## Cd2Zn4S5Se [Cm], neutral selenium-on-sulfur antisite defect (site 4 of 5), 36-atom cell, from the pure elements
MACE-MPA-0 (machine-learned potential) results
E_f: 0.09 eV